DFT results

compound, symmetry, method, result
Hf6IrGa2, P-62m, DFT-r2SCAN, bulk modulus B0 129 GPa
Tl2SrO2, P63mc, DFT-HSE06, calculated band gap 2.5 eV